| crystal | symmetry | case | method | remark | result |
|---|---|---|---|---|---|
| (11-3) Cd2Rb2O3 surface | P21/c | - | r2SCAN | - | γ_surf 0.51 J/m2 |
| CdKGeAs2 | P-1 | - | r²SCAN+rVV10 | - | elongation of the Wulff shape 1.41; particle flatness (Wulff model) 1.22; Wulff area ratio A_{hkl}/A_total for the dominant form 26 %; Wulff-averaged surface energy 0.48 J/m2; formation energy E_f of 5 nm NPs -0.287 eV atom⁻¹; ECS sphericity 0.89 |
| Ti2Zr2N3 | C2/m | neutral vacant N site (Va_N), under nitrogen-rich conditions | r2SCAN | - | energy of formation 3.96 eV |
| GaTb4S3 | Pm-3m | - | r2SCAN | - | modulus of rigidity 57 GPa; elastic modulus 142 GPa |
| (130) InZr3N surface | Cmcm | - | RPBE | on (130), with the saddle 0.48 eV below the gas | DFT-RPBE N2 dissociation barrier starting from the gas-phase molecule 0.00 eV |
| CrInMgS4 | Imma | - | HSE06 | - | theoretical Eg (direct) 2.68 eV |
| Cu2HgSnTe4 | I-42m | neutral Cu vacancy | r²SCAN+rVV10 | - | total magnetic moment difference (cell with one vacancy minus perfect cell) 0.00 μ_B |
| Ti4Zr4Pb7RaO24 | Fmm2 | - | r²SCANh | - | volume 13.6 Å^3/atom |